DFT results

RPBE gives ordered Cd$_{0.75}$Zn$_{0.25}$S (Pmn2$_1$) a H adsorption energy (RPBE) of 0.99 eV, an E$_{ads}$ of H$_2$O (RPBE) of -0.42 eV and an E$_{ads}$(H) − E$_{ads}$(H$_2$O) (RPBE) of 1.41 eV.
RPBE gives the (110) surface of CaLa2Sb2 (I4/mmm) a H adsorption energy (RPBE) of -0.54 eV, an E$_{ads}$ of OH (RPBE) of -2.05 eV and an E$_{ads}$(H) − E$_{ads}$(OH) (RPBE) of 1.51 eV.